Simulation summary

Within DFT (PBEsol), low-temperature LaIr2Si2 is found to have an elastic constant C33 of 230.2 GPa, an elastic constant C44 of 115.8 GPa, a Poisson's ratio (Hill average) of 0.232, a longitudinal speed of sound in a polycrystal of 5.270 km/s, a transverse speed of sound in a polycrystal of 3.114 km/s and an elastic Debye temperature of 397.6 K.
Within DFT (PBEsol), Sc2InN3 (space group I4/mmm, tetragonal) is found to have an elastic constant C33 of 337.1 GPa, an elastic constant C44 of 138.1 GPa, a Poisson's ratio (Hill average) of 0.229, a longitudinal speed of sound in a polycrystal of 8.006 km/s, a transverse speed of sound in a polycrystal of 4.748 km/s and an elastic Debye temperature of 691.0 K.
Within DFT (PBEsol), Pd2ZrSi2 (space group I4/mmm) is found to have an elastic constant C33 of 285.1 GPa, an elastic constant C44 of 66.10 GPa, a Poisson's ratio (Hill average) of 0.346, a longitudinal speed of sound in a polycrystal of 5.787 km/s, a transverse speed of sound in a polycrystal of 2.807 km/s and an elastic Debye temperature of 376.2 K.
Within DFT (PBEsol), Ga2AlBN4 (space group P-42m, tetragonal) (biaxially strained by +0.75% in the (001) plane) is found to have an elastic constant C33 of 316.1 GPa, an elastic constant C44 of 185.9 GPa, an energy relative to the unstrained cell of 1.009 meV/atom, a mean in-plane stress, positive in tension of 2.567 GPa, a Poisson's ratio (Hill average) of 0.239 and a longitudinal speed of sound in a polycrystal of 8.984 km/s.